DFT results

diamond-cubic Ge, interstitial vanadium diffusion, doubly positive, unpaired electrons: 3; HSE06; migration energy (E_m) for three-dimensional transport 1.07 eV
3C-SiC, C–O complex (C_{Si}–O_{C}); r²SCAN; lowest total energy found for defects 3.61 Å apart minus that of the nearest pair in the +2 charge state 1.47 eV
BaTi8O16(010) surface in P-1, half a plane of Ba termination above 2 O; r²SCAN+U; E_surf 0.81 J m⁻²
rocksalt RbH in Fm-3m, native Rb interstitial; r²SCAN+rVV10 with HSE06 band edges; (+/0) donor level above the valence band 3.77 eV; (+/0) donor level below the conduction band 0.13 eV